First-principles data

amorphous SiO2 with 4.1 OH/nm², reaction O-H* + Ru(tmm)(CO)3 → O-Ru(CO)3(tmm·H)* (Ru(tmm)(CO)3 = tricarbonyl(trimethylenemethane)ruthenium) at a full inhibitor layer of pivalic acid (bound by tBuCOOH + OH* → C5H9O2* + H2O; 2.8 per nm²), 1.45 nm² surface unit cell | r2SCAN+rVV10 (remark: not checked against measurements; one patch of a glass that a learned potential made; the slab has a lower form) | transition-state energy relative to the separated reactants 1.74 eV | reaction barrier from the adsorbed state 2.38 eV | ΔE_TS = E_TS(with inhibitor) − E_TS(without inhibitor), best site on each surface 1.58 eV | reaction energy to the adsorbed products, relative to the separated reactants 0.38 eV